Si4O5N2 in the amorphous state, one NH3 molecule, passing through a ring of 7 Si, 3 N and 4 O at one periodic cell's bottleneck, centred 2.03 Å from the nearest atom of the undisturbed structure, closest contact 1.94 Å between H of the gas and O of the glass
functional: r2SCAN+rVV10
remark: not checked against measurements; a learned potential made the glass; a lower path may be missing
permeation energy barrier ΔE_perm (top of the easiest pathway through the glass, with the free gas as zero): 1.48 eV
energy barrier for diffusion along the easiest path through the glass (highest point minus lowest-energy site): 2.34 eV
zero-point energy correction to the permeation barrier: 0.13 eV

Ga2O3 in the amorphous state, O atom (neighbours Ga at 1.86 Å (which has 4 O), Ga at 1.88 Å (5 O), Ga at 2.00 Å (6 O); H at 2.19 Å; 2.19 Å from the defect) at an O vacancy holding two H (charge 0; as two H on metals; the missing O was bonded to 4 Ga; nearest metals Ga at 1.8 Å, Ga at 2.1 Å, Ga at 2.2 Å, Ga at 2.3 Å and Ga at 3.2 Å)
functional: HSE06 on r2SCAN geometries
remark: such values missed their lab check; a learned potential made the glass
nuclear quadrupole coupling constant C_Q of ¹⁷O: 5.26 MHz
EFG asymmetry parameter η: 0.43

Ir_Cu substitutional defect in amorphous Cu50Ta50, averaged over sites
functional: RPBE on r2SCAN geometries
remark: not checked against measurements; a learned potential made the glass; only 2 sites gave a value; sites were chosen for an easy hop of the host's atom
impurity–vacancy binding energy with a neighboring V_Cu (positive values mean attraction): 0.06 eV
jump barrier into an adjacent copper vacancy: 0.82 eV

α-quartz SiO2 (P3221), Au migration by the interstitial mechanism, path: the lowest for long-range travel along one line, charge -1
functional: HSE06
remark: not checked against measurements
migration energy: 0.21 eV

α-tellurium dioxide (P41212, #92), B on the O site
functional: r2SCAN
remark: this charge state isn't settled
shortest B–O bond length, q = -3: 1.48 angstrom
B off-site displacement, q = -3: 0.98 angstrom

the aqueous cleavage of the Si-O bond of SiF2-O in the ring SiF2O(SiH2O) (a cluster model of strained SiO2) by F⁻, 3 further explicit waters, etchant at 1 mol/L, associative path
functional: ωB97M-V/SMD//B3LYP-D4
remark: this method missed its lab check
electronic energy of the pre-reaction complex with respect to the separated reactants: -22.2 kJ/mol
E_elec rel. to isolated reactants (INT, adduct): -140.4 kJ/mol
electronic energy of the second saddle point (Si-O breaking) relative to the separated-reactant asymptote: -121.0 kJ/mol
electronic energy ΔE of the product complex referenced to the free reactants: -211.2 kJ/mol

CaMgSi2O6 in the amorphous state, reaction Si-O + H2O → Si-OH + H-O of one molecule with one Si-O bond, attack at Si with 4 O nearest neighbors, breaking a typical 1.62 Å bond to O, which has 1 Si and 2 Ca neighbors and bond angles of 94° and 108° with that bond
functional: r2SCAN+rVV10
remark: a learned potential made the glass; other bonds change too; the highest of 2 saddles; a higher saddle may lie on the way
ZPE of the transition state minus that of the free gas and the empty glass: 0.01 eV

aqueous equilibrium [WO4]²⁻ + C2H4O2 + H2O ⇌ [WO2(C2H3O2)(OH)3]²⁻, ligand, in any protonation state: acetate
functional: ωB97M-V/SMD//B3LYP-D4 with 12 explicit outer waters plus a DLPNO-CCSD(T) correction found without them
remark: not checked against measurements, and ωB97M-V/SMD's mean absolute error on binding constants is 1.8 log units
decadic logarithm of K_eq at 25 °C: -3.3

Zr2Al2O7 in the amorphous state, reaction Al-O + NH3 → Al-NH2 + H-O of one molecule with one Al-O bond, single site chosen for a low-energy product: bond length 1.79 Å, Al under attack bound to 4 O, departing O bound to 2 Al and 1 Zr with angles of 112° and 135° to that bond
functional: r2SCAN on r2SCAN+rVV10 geometries
remark: the same calculation in r2SCAN+rVV10 missed its lab check on reaction energies; a learned potential made the glass; other bonds change too; the search is unsure in glasses with a metal; the attacked bond doesn't fully break
ΔE_r with respect to the isolated gas molecule and the empty glass host (exothermic if < 0): 0.44 eV

the reaction SiCl(CH3)3* → Si(CH3)3* + Cl* on Co(0001)
functional: RPBE//rev-vdW-DF2
remark: not checked against measurements
reaction energy at infinite separation of the adsorbed species: -0.26 eV

gaseous Ir(dmae)2⁺, singlet, cation of: bis(2-dimethylaminoethoxo)iridium
functional: ωB97M-V//ωB97X-D3(BJ)
E(triplet) − E(singlet): 0.43 eV

amorphous-like RuO2 layer on Ru(0001) with 3.8 surface OH per nm² (modelling Ru's native oxide), tetrakis(dimethylamido)hafnium adsorbed, in-plane cell area 1.57 nm²
functional: r2SCAN+rVV10
remark: a structure isn't fully relaxed; includes a change of the surface's moments; includes a rearrangement of the surface; one patch of a glass that a learned potential made
nearest-neighbor distance from the molecule's Hf to surface O: 2.12 angstrom
nearest-neighbor distance from the molecule's N to surface Ru: 2.06 angstrom
nearest-neighbor distance from the molecule's N to surface H: 2.29 angstrom
Δd_max(Hf–N)/d_0 upon adsorption: 11 %
net QTAIM (Bader) charge of the adsorbed species: 0.63 e

free-standing (011) slab of nonpolar orthorhombic (Pbcn) HfO2 with 3 cation layers, clean slab, indexed to a 4.9 × 5.7 × 5.2 Å bulk cell
functional: LDA on r2SCAN+rVV10 geometries
remark: not checked against measurements; the film left that phase as it relaxed, and what it became depends on the search
slab energy in excess of the bulk crystal divided by the total area of both surfaces: 1.652 J/m²
relative energy ΔE referenced to monoclinic P21/c bulk: 1485.7 meV per cation
absolute vacuum-level difference between the two surfaces: 0.00 eV

2H-WS2 (P63/mmc), interstitial Si
functional: G0W0 from r2SCAN + r2SCAN+rVV10 relaxation energies
remark: a lower state may be missing; not converged with the cell's size; not checked against measurements
double donor level (+2/+1) above E_v: 0.75 eV

bare GaN(10-10), ordered monolayer of the thiol C12H26S (R-SH → RS* + H*, R = dodecyl, H* on a surface anion)
functional: r2SCAN+rVV10 on rev-vdW-DF2 geometries
remark: not checked against measurements; a small difference, which magnifies errors
ΔE per added molecule (2.43 → 3.04 molecules/nm², ΔE < 0 favorable): -4.2 eV
ΔE per added molecule (3.04 → 4.06 molecules/nm², ΔE < 0 favorable): -4.0 eV

the gas-phase dissociation GaF3(C2H4) → GaF2(C2H4) + F
functional: r2SCAN-D4//ωB97X-D3(BJ)
remark: not checked against measurements
bond strength (BDE, 0 K): 5.08 eV

H3O⁺-assisted hydrolysis of SiF3–OSiH3 (a cluster mimicking SiO2) at the Si–O bond in water, with 3 extra explicit water molecules and 1 M etchant, via an associative route
functional: r2SCAN-D4/SMD//B3LYP-D4
remark: this method missed its lab check; the change with temperature is unreliable; probably too high, as the hydronium must stay beside the bond
log10 of the Eyring rate constant per bond (s⁻¹) at 80 °C and 1 M etchant: 2.3
log10 of the Eyring rate constant per bond (s⁻¹) at 160 °C and 1 M etchant: 2.4

monoclinic ZrO2(-111), hydroxylated (4.5 bridging OH per nm²), reaction [C6H5N]H* + Ru(EtCp)2 → [C6H5N]Ru(EtCp)* + EtCpH (Ru(EtCp)2 = bis(ethylcyclopentadienyl)ruthenium) at a full inhibitor layer of aniline (bound by aniline + OH* → C6H6N* + H2O; 2.3 per nm²), less one molecule per cell,, lateral cell area 1.33 nm², under 10 Pa of gas
functional: transition-state theory on r2SCAN+rVV10
remark: not checked against measurements; with estimated vibrations
log10 of net reaction events per site per second at 150 °C, disregarding competing reactions: -23.1
log10 of net reaction events per site per second at 250 °C, disregarding competing reactions: -19.0
log10 of net reaction events per site per second at 350 °C, disregarding competing reactions: -16.2

GaEt3 adsorbed on bare NiSi(010), in the setting Pnma, whose b is the shortest axis, molecular adsorption, coverage 0.89 nm⁻²
functional: rev-vdW-DF2
remark: may include a relaxation of the slab itself; partly dissociated, with a bond stretched by over 18%; the thin slab distorts; the surface is metastable, as it has a lower form; at best metastable, as a reacted form is lower in r2SCAN+rVV10
d_min(Ga_ads-Ni_surf): 2.49 angstrom

gaseous RuH2(PF3)4⁻, doublet, anion of: dihydridotetrakis(trifluorophosphine)ruthenium
functional: ωB97X-D3(BJ)
zero-point energy: 1.546 eV

single Ca atom on freestanding monolayer 1H-MoS2 with a V_Mo defect, initial adsorption site, periodic layer of 80 atoms per supercell
functional: r2SCAN+rVV10
ε_HOMO relative to E_vac on the atom's side: -4.80 eV
energy of the lowest unoccupied state referenced to the atom-side vacuum level: -4.42 eV

amorphous oxide with a metal composition of In:Ga:Zn = 5:1:6, Zn atom (bonded to 4 O at 1.89 to 2.12 Å), sample 4, generated by quenching, no defect introduced
functional: r2SCAN
remark: such values missed their lab check; a learned potential made the glass
⁶⁷Zn C_Q: -29.3 MHz
EFG asymmetry parameter η: 0.62

defective TiO2 (structure type α-PbO2) with 1 O missing and 2 Ti substituted by Gd in 8 f.u., most favorable arrangement found, no external stress
functional: LDA
remark: the same calculation in r2SCAN+rVV10 missed its lab check; the α-PbO2-type cell is probably only metastable; the α-PbO2-type cell is partly reconstructed; these methods wrongly put other TiO2 phases below rutile; the α-PbO2-type cell's phonons weren't tested
total energy referenced to the rutile polymorph: -159.8 meV per formula unit

WSi2 (I4/mmm), C11b structure, in shear on (010) along [100], other stresses relaxed
functional: RPBE
remark: not checked against measurements; in r2SCAN an instability sets in before the peak
γ_eng at τ_peak: 28 %